{"compound": "bare cubic TaN(100), distorted", "system": "reaction Hf(NEtMe)4 → Hf(NEtMe)3* + NEtMe* (Hf(NEtMe)4 = tetrakis(ethylmethylamido)hafnium), 1.54 nm² cell", "method": "optB88-vdW//r2SCAN+rVV10", "remark": "not checked against measurements; a structure isn't fully relaxed; its electronic state is in doubt; the ideal slab's distortion is peculiar to this cell", "reaction energy to the adsorbed products, relative to the separated reactants [eV]": -3.72}
{"compound": "amorphous SiO₂ with 4.1 OH per 100 Å² of surface", "system": "reaction O-H* + Mo(NMe2)4 → O-Mo(NMe2)3* + HNMe2 (Mo(NMe2)4 = tetrakis(dimethylamido)molybdenum) at a full inhibitor layer of bis(dimethylamino)dimethylsilane (bound by SiMe2(NMe2)2 + H* → SiC4H12N* + C2H7N; 2.1 per nm²), less one molecule per cell,, 1.45 nm² supercell, gas pressure 10 Pa", "method": "transition-state theory on rev-vdW-DF2//r2SCAN+rVV10", "remark": "not checked against measurements; one patch of a glass that a learned potential made; the reference layer relaxed to a lower form; the slab has a lower form; with estimated vibrations", "activation energy for reaction out of the adsorbed state from the Arrhenius equation at 250 °C [eV]": 0.50, "lg(k/s⁻¹) for the reaction starting from the adsorbed state, 250 °C": 6.3, "log10(k_−1/s⁻¹) for the reverse step at 250 °C": 8.7, "log10 γ (γ = reaction probability per collision) at 250 °C": -7.1}
{"compound": "clean Ru(0001)", "system": "reaction Ru(tmm)(CO)3 → C7H5O3Ru* + H* (by C-H scission; Ru(tmm)(CO)3 = tricarbonyl(trimethylenemethane)ruthenium) at a full inhibitor layer of hexafluoroacetylacetone (enol) (bound by Hhfac → C5HO2F6* + ½ H2; 2.5 per nm²), 1.57 nm² supercell, gas pressure 10 Pa", "method": "transition-state theory on r2SCAN+rVV10", "remark": "not checked against measurements; the inhibitors move aside, over an unknown barrier; with estimated vibrations", "activation energy for reaction out of the adsorbed state from the Arrhenius equation at 250 °C [eV]": 1.35, "log10 of the prefactor of the reaction from the adsorbed state in s⁻¹ at 250 °C": 12.5, "lg(k/s⁻¹) for the reaction starting from the adsorbed state, 250 °C": -0.5, "log10(k_−1/s⁻¹) for the reverse step at 250 °C": 7.3, "log10 γ (γ = reaction probability per collision) at 250 °C": -14.4}
{"compound": "clean Mo(110)", "system": "reaction MoF6 → MoF4* + F* + F* at a full inhibitor layer of ethanol (bound by EtOH → C2H5O* + ½ H2; 5.9 per nm²), supercell area of 1.54 nm²", "method": "optB88-vdW//r2SCAN+rVV10", "remark": "not checked against measurements; the inhibitors move aside, over an unknown barrier", "reaction energy to the adsorbed products, relative to the separated reactants [eV]": -3.21}
{"compound": "bare Cu(111)", "system": "reaction [C6H5N]H* + Cu(hfac)2 → [C6H5N]Cu(hfac)* + Hhfac (Cu(hfac)2 = bis(hexafluoroacetylacetonato)copper) at a full inhibitor layer of aniline (bound by aniline → C6H6N* + ½ H2; 5.4 per nm²), 1.48 nm² cell, gas at 10 Pa", "method": "transition-state theory on rev-vdW-DF2//r2SCAN+rVV10", "remark": "not checked against measurements; a lower path may exist; crowded by its periodic images; from a constrained structure, not a true saddle; the final products' energy is unknown; with estimated vibrations", "base-10 logarithm of the per-site net rate in s⁻¹ at 150 °C, assuming no competing reactions": -62.7, "base-10 logarithm of the per-site net rate in s⁻¹ at 250 °C, assuming no competing reactions": -50.9, "base-10 logarithm of the per-site net rate in s⁻¹ at 350 °C, assuming no competing reactions": -42.9}
{"compound": "bare W(110)", "system": "reaction C3H7O* → C3H7* + O* at a full inhibitor layer of isopropanol (bound by iPrOH → C3H7O* + ½ H2; 4.0 per nm²), 1.48 nm² cell", "method": "r2SCAN+rVV10", "remark": "this method missed its lab check on layers' densities and losses; the products may lie far above their lowest places", "reaction energy excluding product desorption [eV]": -0.84}
{"compound": "native-oxide model for ruthenium consisting of a disordered RuO₂ layer on Ru(0001) with 3.8 OH per square nanometre", "system": "bis(ethylcyclopentadienyl)ruthenium adsorbed, supercell area of 1.57 nm²", "method": "r2SCAN+rVV10", "remark": "not checked against measurements; one patch of a glass that a learned potential made", "adsorption energy for molecular (undissociated) adsorption, negative if favourable [eV]": -1.29}
{"compound": "ZnO(0001) (wurtzite, hydroxylated, bridging OH 5.6/nm²)", "system": "reaction O-[C3H9Si]* + MoCl5 → O-MoCl4* + [C3H9Si]Cl at a full inhibitor layer of (dimethylamino)trimethylsilane (bound by SiMe3(NMe2) + H* → SiC3H9* + C2H7N; 2.8 per nm²), 1.44 nm² supercell, gas pressure 10 Pa", "method": "transition-state theory on rev-vdW-DF2//r2SCAN+rVV10", "remark": "not checked against measurements; a surface atom is drawn up, over an unknown barrier; from a constrained structure, not a true saddle; may be too low, as electrons probably enter the slab's coarsely sampled conduction band; other bonds change too; the polar slab has an unscreened field; the top may be a constrained point on the way into the layer; with estimated vibrations", "activation energy for reaction out of the adsorbed state from the Arrhenius equation at 400 °C [eV]": 1.73, "lg(k/s⁻¹) for the reaction starting from the adsorbed state, 400 °C": -1.6, "log10(k_−1/s⁻¹) for the reverse step at 400 °C": -11.0, "log10 γ (γ = reaction probability per collision) at 400 °C": -15.9}
{"compound": "amorphous HfO₂ with 6.7 OH per 100 Å² of surface", "system": "reaction [C6H5N]H* + ZrCp(NMe2)3 → [C6H5N]Zr(C5H5)(NMe2)2* + HNMe2 (ZrCp(NMe2)3 = (cyclopentadienyl)tris(dimethylamido)zirconium) at a full inhibitor layer of aniline (bound by aniline + OH* → C6H6N* + H2O; 4.2 per nm²), 1.19 nm² supercell, gas pressure 10 Pa", "method": "transition-state theory on rev-vdW-DF2//r2SCAN+rVV10", "remark": "not checked against measurements; from a constrained structure, not a true saddle; one patch of a glass that a learned potential made; with estimated vibrations", "lg(k/s⁻¹) for the reaction starting from the adsorbed state, 250 °C": -25.3}
{"compound": "bare (100) face of TiN", "system": "Mo(CO)6 adsorbed on a full inhibitor layer of octylphosphonic acid (bound by OctPO3H2 → PC8H18O3* + ½ H2; 5.0 per nm²), supercell area of 1.78 nm²", "method": "optB88-vdW//r2SCAN+rVV10", "remark": "not checked against measurements", "adsorption energy for molecular (undissociated) adsorption, negative if favourable [eV]": -0.57}
{"compound": "amorphous Al2O3 with 7.2 OH per nm²", "system": "bis(acetylacetonato)dioxomolybdenum adsorbed on a full inhibitor layer of aniline (bound by aniline + OH* → C6H6N* + H2O; 4.5 per nm²), less one molecule per cell,, 1.11 nm² cell", "method": "transition-state theory on HSE06-D3(BJ)//r2SCAN+rVV10", "remark": "not checked against measurements; crowded by its periodic images; one patch of a glass that a learned potential made; the slab has a lower form; with estimated vibrations", "E_a(molecular desorption, 250 °C) in the Arrhenius rate law [eV]": 0.83, "log10(k_des/s⁻¹) for molecular desorption at 150 °C": 8.6, "log10(k_des/s⁻¹) for molecular desorption at 250 °C": 10.5, "log10(k_des/s⁻¹) for molecular desorption at 350 °C": 11.8}
{"compound": "clean (010) surface of orthorhombic NiSi (Pnma, b < a and b < c)", "system": "reaction HfCp(NMe2)3 → Hf(NMe2)3* + C5H5* (with further changes of bonds; HfCp(NMe2)3 = (cyclopentadienyl)tris(dimethylamido)hafnium), supercell area of 1.13 nm²", "method": "r2SCAN+rVV10", "remark": "this method missed its lab check on barriers; a lower path may exist; crowded by its periodic images; other bonds change too; the slab has a lower form", "activation energy from the adsorbed state [eV]": 1.53, "transition-state energy relative to the separated reactants [eV]": -0.79}